Computed values

Within r²SCAN, Cs<sub>4</sub>(HSeO<sub>4</sub>)(HSO<sub>4</sub>)<sub>3</sub> (P1) is found to have a shortest H–O distance of 1.00 angstrom, a shortest S–O distance of 1.45 angstrom, a shortest Se–O distance of 1.62 angstrom and a shortest Cs–O distance of 3.07 angstrom.
Y<sub>2</sub>CoCuC (P4/mmm) was studied in r²SCAN, where its average interband ε₂ between 800 and 2500 nm equals 23.
Within r²SCAN, LaTcRhSi<sub>2</sub> (I-4m2) is found to have a real part ε<sub>1</sub> of the complex permittivity for 633 nm light of 8.0 and an absorptive part ε<sub>2</sub> of the complex permittivity for 633 nm light of 22.
Within r²SCAN, FeCo<sub>2</sub> (P-3m1) is found to have an occupation n_3d per Fe atom of 6.7, an occupied Fe 3d band centre relative to E<sub>F</sub> of -3.35 eV, an occupation n_3d per Co atom of 7.7 and an occupied Co 3d band centre relative to E<sub>F</sub> of -3.13 eV.
Within r2SCAN+rVV10 shifted to the HSE06 gap, SrAl<sub>2</sub>Se<sub>2</sub>S<sub>2</sub> (Cccm) is found to have a direct absorption onset at α = 1 μm⁻¹ of 4.68 eV, a computed absorption onset energy minus bandgap of 0.25 eV, a direct absorption onset at α = 10 μm⁻¹ of 5.24 eV, a linear absorption coefficient (direct transitions, 589 nm) of 0.00 per μm and an ideal solar cell efficiency for a 0.5 μm thick absorber with direct absorption only of 0.0 %.
Within r2SCAN+rVV10, CaMo<sub>6</sub>Te<sub>6</sub> (P-6) is found to have a shear elastic modulus of 26.8 GPa, a modulus of elasticity of 67.6 GPa, a ν of 0.26, a volumetric mass density of 6.96 g/cm^3, an incompressibility K of 40.7 GPa and an elastic anisotropy index Aᵁ of 2.3.
Within r2SCAN+U+rVV10, Rb<sub>3</sub>Ti<sub>2</sub>Br<sub>9</sub> (Cmc2<sub>1</sub>) is found to have a volumetric mass density of 4.02 g/cm^3.
Within r²SCAN, YbPt4Hg (F-43m) is found to have a volume-specific absorption cross-section σ<sub>abs</sub>/V of a small sphere in H₂O (400–700 nm) of 13 μm²/μm³ and a volume-specific absorption cross-section σ<sub>abs</sub>/V of a small sphere in H₂O (700–1350 nm) of 5.8 μm²/μm³.